- HgZn₂O₃ (R3): vdW-DF-C09 calculated band gap 0.00 eV
- AuCuSnBi (P2/m), +0.8% uniaxial strain along [010]: DFT (PBE) lattice constant a 5.342 Å, lattice constant b 4.482 Å, lattice constant c 7.665 Å, density 10.64 g/cm³, mean distance to the nearest neighbour 2.753 Å, shortest distance from Au to its first shell of neighbours 2.671 Å
- La₂Ni₂In (P4/mbm), +2.25% shear strain between [100] and [001]: DFT (PBEsol) mean distance to the nearest neighbour 2.774 Å, shortest distance from Ni to its first shell of neighbours 2.574 Å, longest distance from Ni to its first shell of neighbours 2.998 Å
- TaNb₂VO₁₀ (Pm): SevenNet-0 (machine-learned potential) volume 13.8 Å³ per atom
- ordered Sn₀.₇₅Ge₀.₂₅O₂ (Immm), +1% biaxial strain in the (100) plane: rigid-ion Morse (force field) volume 11.5 Å³ per atom
- Sc₂Bi₂S₃ (R3̄m), on the lattice of Sc2Bi2Se3: PBE+D3(BJ) mean distance to the nearest neighbour 2.657 Å, mean distance from the S site to its first shell of neighbours 2.688 Å
- SiO2 (P6222): DFT (PBEsol) mean electron mass 0.52 electron masses [experiment: SiO2 (amorphous): electron mass 0.5 m_e (film, tunnelling effective mass, thermally grown thin oxide, Fowler-Nordheim tunnelling)]
- Ti3MoAl8 (Amm2), +1.5% uniaxial strain along [100]: r2SCAN meta-GGA volume 15.6 Å³ per atom
- CdZn₅O₆ (P3m1): SevenNet-l3i5 (machine-learned potential) energy of formation -1.34 eV per atom
- TaNb₄CN₄ (Amm2), at 12 GPa: r2SCAN meta-GGA lattice constant a 2.844 Å, lattice constant b 2.934 Å, lattice constant c 25.39 Å, density 9.726 g/cm³, mean distance to the nearest neighbour 2.201 Å, shortest distance from N to its first shell of neighbours 2.175 Å
- 21R-SiC (R3m), +1.6% biaxial strain in the (0001) plane: GFN1-xTB (tight binding) calculated smallest direct gap 2.967 eV [experiment: unstrained SiC (cubic, F-43m): smallest direct gap 6.0 eV (300 K)]
- ordered Sn₀.₁₂₅Si₀.₈₇₅C (P3m1): GFN1-xTB (tight binding) hole mass (harmonic mean over directions) 1.262 m_e
- γ′-TaCo₃: DFT (PBEsol) (remark: without LO-TO splitting) top optical phonon 270 cm⁻¹
- cubic WO₃, +1% biaxial strain in the (001) plane, other dimensions held: PET-OMAD-S (machine-learned potential) (remark: without LO-TO splitting) top optical phonon 573 cm⁻¹
- B2 CoAl, at 10 GPa: SevenNet-0 (machine-learned potential) volume 11.1 Å³ per atom
- BiSb3Se3Te3 (R3m): optB88-vdW (remark: doubtful: it includes the strain energy of another functional's geometry) energy of formation -0.18 eV per atom